Computed values

gas-phase dissociative electron attachment e⁻ + AlCl2(NEt2) → AlCl2 + NEt2⁻ by CCSD(T)//ωB97X-D3(BJ) (remark: not checked against measurements) => Eth (thermochemical, 0 K) 3.32 eV
gas-phase ion-pair formation e⁻ + CoFCl(tmeda) → CoFCl⁻ + tmeda⁺ + e⁻, tmeda: tetramethylethylenediamine by B2GP-PLYP-D3(BJ)//ωB97X-D3(BJ) (remark: not checked against measurements; spin-contaminated) => Eth (thermochemical, 0 K) 7.24 eV
the gas-phase dissociative ionization e⁻ + NbF5(py) → NbF5⁺ + pyridine + 2 e⁻, py: pyridine by ωB97M-V//ωB97X-D3(BJ) (remark: not checked against measurements) => Eth (thermochemical, 0 K) 14.54 eV
gas-phase dissociative electron attachment e⁻ + MgCp(iPr) → Mg(iPr) + Cp⁻ by B2GP-PLYP-D3(BJ)//ωB97X-D3(BJ) (remark: not checked against measurements) => Eth (thermochemical, 0 K) 1.74 eV
gas-phase dissociative ionization e⁻ + PhPO3H2 → C6H6O3P⁺ (SMILES [O]P(=O)(O)c1ccccc1) + H + 2 e⁻, parent molecule: phenylphosphonic acid by CCSD(T)//ωB97X-D3(BJ) (remark: not checked against measurements; a ground state's spin is unsure) => Eth (thermochemical, 0 K) 14.42 eV
gas-phase reaction e + MgCl(NiPr2) → NiPr2⁺ + MgCl⁻ + e (ion-pair formation, rearranged cation) by r²SCAN-D4//ωB97X-D3(BJ) (remark: not checked against measurements) => Eth (thermochemical, 0 K) 6.18 eV
gas-phase dissociative ionization e⁻ + MgCp(OtBu) → Mg(OtBu)⁺ (rearranged) + Cp + 2 e⁻ by r²SCAN-D4//ωB97X-D3(BJ) (remark: not checked against measurements) => Eth (thermochemical, 0 K) 10.46 eV
gas-phase dissociative electron attachment e⁻ + PtCl2(cod) → PtCl(cod) + Cl⁻, cod: 1,5-cyclooctadiene by ωB97M-V//ωB97X-D3(BJ) (remark: not checked against measurements) => Eth (thermochemical, 0 K) 0.04 eV
the gas-phase ion-pair formation e⁻ + ScCl2(OSiMe3) → ScCl(OSiMe3)⁺ (rearranged) + Cl⁻ + e⁻ by B2GP-PLYP-D3(BJ)//ωB97X-D3(BJ) (remark: not checked against measurements) => Eth (thermochemical, 0 K) 7.83 eV
the gas-phase dissociative electron attachment e⁻ + GeMe3(NCO) → GeMe2(NCO) + CH3⁻ by CCSD(T)//ωB97X-D3(BJ) (remark: not checked against measurements) => Eth (thermochemical, 0 K) 3.43 eV
gas-phase ion-pair formation e⁻ + TeCl(SMe) → TeCl⁻ + SMe⁺ (rearranged) + e⁻ by CCSD(T)//ωB97X-D3(BJ) (remark: not checked against measurements) => Eth (thermochemical, 0 K) 7.74 eV
gas-phase EI fragmentation pathway Cr(CO)4(NH3) + e⁻ → [Cr(CO)3(NH3)]⁺ + CO + 2e⁻ by r²SCAN-D4//ωB97X-D3(BJ) (remark: not checked against measurements; a ground state's spin is unsure) => Eth (thermochemical, 0 K) 8.53 eV
gas-phase dissociative ionization e⁻ + SeH(hmds) → Se(hmds) + H⁺ + 2 e⁻, hmds: bis(trimethylsilyl)amido by PBE0-D3(BJ)//ωB97X-D3(BJ) (remark: not checked against measurements) => Eth (thermochemical, 0 K) 16.36 eV
gas-phase dissociative ionization e⁻ + MgCpCl → MgCp⁺ + Cl + 2 e⁻ by B2GP-PLYP-D3(BJ)//ωB97X-D3(BJ) (remark: not checked against measurements) => Eth (thermochemical, 0 K) 11.42 eV
the gas-phase ion-pair formation e⁻ + MgH(NiPr2) → Mg(NiPr2)⁺ (rearranged) + H⁻ + e⁻ by B2GP-PLYP-D3(BJ)//ωB97X-D3(BJ) (remark: not checked against measurements) => Eth (thermochemical, 0 K) 8.86 eV
the gas-phase dissociative ionization e⁻ + BCl2(SMe) → BCl2 + SMe⁺ (rearranged) + 2 e⁻ by r²SCAN-D4//ωB97X-D3(BJ) (remark: not checked against measurements) => Eth (thermochemical, 0 K) 12.21 eV
electron-induced ion-pair dissociation of gaseous Mn(SiH3)(CO)4 into CO⁺ and Mn(SiH3)(CO)3⁻ by r²SCAN-D4//ωB97X-D3(BJ) (remark: not checked against measurements; the double hybrid and the other functionals disagree; a ground state's spin is unsure) => Eth (thermochemical, 0 K) 13.47 eV
ion-pair channel of gas-phase Co(CO)2(NO)(thf) under electron impact, e⁻ + Co(CO)2(NO)(thf) → Co(CO)2(NO)⁻ + C4H8O•⁺ + e⁻, thf: tetrahydrofuran by B2GP-PLYP-D3(BJ)//ωB97X-D3(BJ) (remark: not checked against measurements) => Eth (thermochemical, 0 K) 8.48 eV
gas-phase dissociative ionization e⁻ + Zr(NHMe)(NMe2)3 → Zr(NHMe)(NMe2)2⁺ + NMe2 + 2 e⁻ by B2GP-PLYP-D3(BJ)//ωB97X-D3(BJ) (remark: not checked against measurements) => Eth (thermochemical, 0 K) 8.99 eV
gas-phase electron–WCl4(NH2) collision process yielding the WCl3(NH2)⁺ fragment ion, a neutral Cl atom and 2 free electrons by CCSD(T)//ωB97X-D3(BJ) (remark: not checked against measurements) => Eth (thermochemical, 0 K) 10.70 eV
gas-phase dissociative ionization e⁻ + MoO2Cl(NMe2) → MoOCl(NMe2)⁺ + O + 2 e⁻ by CCSD(T)//ωB97X-D3(BJ) (remark: not checked against measurements; some of this molecule's thresholds have a large triples correction) => Eth (thermochemical, 0 K) 13.96 eV
the gas-phase dissociative ionization e⁻ + Hf(NMe2)2(OH) → Hf(NMe2)(OH) + NMe2⁺ (rearranged) + 2 e⁻ by B2GP-PLYP-D3(BJ)//ωB97X-D3(BJ) (remark: not checked against measurements) => Eth (thermochemical, 0 K) 9.51 eV
the gas-phase ion-pair formation e⁻ + S(NHMe)(NEtMe) → S(NHMe)⁻ + NEtMe⁺ (rearranged) + e⁻ by ωB97M-V//ωB97X-D3(BJ) (remark: not checked against measurements) => Eth (thermochemical, 0 K) 6.21 eV
gas-phase DEA of SnCl3(hfac) releasing the hfac⁻ anion and neutral SnCl3, hfac: hexafluoroacetylacetonato by PBE0-D3(BJ)//ωB97X-D3(BJ) (remark: not checked against measurements) => Eth (thermochemical, 0 K) -1.07 eV
gas-phase dissociative electron attachment e⁻ + MnCp(NH2) → MnCp + NH2⁻ by CCSD(T)//ωB97X-D3(BJ) (remark: not checked against measurements) => Eth (thermochemical, 0 K) 2.58 eV
gas-phase EI fragmentation pathway SbH2(NiPr2) + e⁻ → [SbH2]⁺ + NiPr2 + 2e⁻ by ωB97M-V//ωB97X-D3(BJ) (remark: not checked against measurements) => Eth (thermochemical, 0 K) 10.59 eV
gas-phase dissociative ionization e⁻ + SbCl2(NHtBu) → SbCl(NHtBu) + Cl⁺ + 2 e⁻ by PBE0-D3(BJ)//ωB97X-D3(BJ) (remark: not checked against measurements) => Eth (thermochemical, 0 K) 16.47 eV
the gas-phase dissociative electron attachment e⁻ + TiCl2(NEtMe) → TiCl(NEtMe) + Cl⁻ by CCSD(T)//ωB97X-D3(BJ) (remark: not checked against measurements) => Eth (thermochemical, 0 K) 1.48 eV
gas-phase dissociative electron attachment e⁻ + TeH(hmds) → TeH⁻ + hmds, hmds: bis(trimethylsilyl)amido by B2GP-PLYP-D3(BJ)//ωB97X-D3(BJ) (remark: not checked against measurements) => Eth (thermochemical, 0 K) 0.47 eV
gas-phase dissociative electron attachment e⁻ + MnCp(CO)2(NH3) → MnCp(CO)2⁻ + NH3 by PBE0-D3(BJ)//ωB97X-D3(BJ) (remark: not checked against measurements; the double hybrid and the other functionals disagree) => Eth (thermochemical, 0 K) -0.40 eV
gas-phase dissociative ionization e⁻ + B(NH2)(NHtBu)2 → B(NHtBu)2 + NH2⁺ + 2 e⁻ by PBE0-D3(BJ)//ωB97X-D3(BJ) (remark: not checked against measurements) => Eth (thermochemical, 0 K) 16.07 eV
gas-phase ion-pair formation e⁻ + Ti(NMe2)(OH)3 → Ti(OH)3⁻ + NMe2⁺ (rearranged) + e⁻ by PBE0-D3(BJ)//ωB97X-D3(BJ) (remark: not checked against measurements) => Eth (thermochemical, 0 K) 8.75 eV